First-principles data

* GaN, Ga vacancy paired with In replacing Ga, charge -1, spin 1, about Cs symmetry, nucleus: In with 4 N at 2.04 to 2.19 Å, part of the defect, 4.57 Å from the atom with the most spin: DD-PBE0 on HSE06 geometries quadrupole coupling eQVzz/h of ¹¹⁵In -234 MHz, net spin on the atom (in its Voronoi cell) 0.001 electrons